DFT results

r²SCAN+rVV10 run on hydroxylated (111) surface of bixbyite-type In2O3 with a bridging OH coverage of 3.4 nm⁻², Hf atom (in C8H25HfN4; bonded to 4 N, and to 2 O of the surface) of reacted Hf(NMe2)4 (turned into C8H25HfN4 (with H from the slab, on In and O)), coverage 0.56 per nm² (remark: other products may be lower) finished: d_min(Hf–N) = 2.07 Å, longest Hf–N bond = 2.35 Å, shortest Hf–O_surf bond distance = 2.18 Å, largest Hf(adsorbate)–O(surface) bond distance = 2.22 Å, z coordinate relative to the highest non-hydrogen atom of the slab without adsorbate = 1.5 Å
r²SCAN+rVV10 run on clean W(110), Hf atom (bonded to 4 N) of intact adsorbed Hf(NEtMe)4, coverage 0.67 per nm² finished: d_min(Hf–N) = 2.08 Å, longest Hf–N bond = 2.17 Å, z coordinate relative to the highest non-hydrogen atom of the slab without adsorbate = 2.7 Å